First-principles data

amorphous Ge50Te30Se20
functional: r²SCAN+rVV10
remark: a learned potential made the glass; this method failed its lab check; its conductivities tend to be low
thermal conductivity at 600 K from Allen-Feldman theory: 0.189 W/m-K